Computed values

Task: estimate the scalar-relativistic LDA result for the isolated neutral Se–Os diatomic system (lowest electronic state found, relative to the separate atoms) (remark: not checked against measurements).
Answer: interaction energy (0.8 Å apart) 521.6 eV, interaction energy (0.9 Å apart) 318.8 eV and interaction energy (1 Å apart) 197.8 eV

Task: estimate the HSE06-D3(BJ)//r2SCAN+rVV10 result for the etch step *AlF2 + HF(g) → *AlF2-F + H (on 1 O) (HF splitting its H-F bond) on fluorinated α-Al2O3(0001), with 5.1 terminal F and 5.1 bridging F per nm² (1.37 nm² cell).
Answer: computed gap of the thin slab with its surface states (before the step) 7.61 eV, highest occupied level of the slab (before the step, relative to vacuum) -11.19 eV, lowest unoccupied level of the slab (before the step, relative to vacuum) -3.59 eV and computed gap of the thin slab with its surface states (at the transition state) 7.26 eV

Task: estimate the DD-PBE0 on HSE06 geometries result for F substituting for O paired with a missing N atom in orthorhombic Si2N2O (disilicon dinitride oxide) (No. 36) (charge -1, spin 1/2, about C1 symmetry, nucleus: Si with 1 O at 1.63 Å and 3 N at 1.72 to 1.73 Å, 2.99 Å from the atom with the most spin).
Answer: net spin on the atom (in its Voronoi cell) 0.012 electrons

Q: What does ωB97M-V//ωB97X-D3(BJ) give for e + TaOI2 → I + TaOI+ + 2e (dissociative ionization, gas phase) (remark: not checked against measurements)?
A: The thermochemical threshold energy at 0 K is 11.45 eV.

Task: estimate the r2SCAN+rVV10 result for zinc-blende-type Al0.83Sc0.17N alloyed with In at a cation fraction of 8.33% (stress-free, one quasi-random Al36Sc8In4N48 cell) (remark: not checked against measurements).
Answer: energy relative to the wurtzite phase 63.4 meV per formula unit

Task: estimate the PBEsol on rescaled r2SCAN geometries result for an unsupported (110) film with a thickness of 1.17 nm, made of cubic Nb (columbium) (No. 229) (5 atomic layers, 300 K, current along [1-1-1]) (remark: not checked against measurements).
Answer: ballistic conductance per width (Fermi level shifted by -0.2 eV) 23.6 G₀/nm, ballistic conductance per width (Fermi level shifted by -0.1 eV) 22.7 G₀/nm, ballistic conductance per width (Fermi level shifted by +0.1 eV) 19.5 G₀/nm and ballistic conductance per width (Fermi level shifted by +0.2 eV) 19.1 G₀/nm

Q: What does r2SCAN-D4//ωB97X-D3(BJ) give for the gas-phase electron-impact dissociative ionization ScCl3(C2H4) + e⁻ → Cl⁺ + ScCl2(C2H4) + 2e⁻ (remark: not checked against measurements)?
A: The thermochemical threshold energy at 0 K is 17.44 eV.

Task: estimate the PBE0-D3(BJ)//ωB97X-D3(BJ) result for the gas-phase EI fragmentation of InH3(AsH3) giving [InH3]⁺ (a loose complex of fragments) + AsH3 + 2e⁻ (remark: not checked against measurements).
Answer: thermochemical threshold energy at 0 K 9.81 eV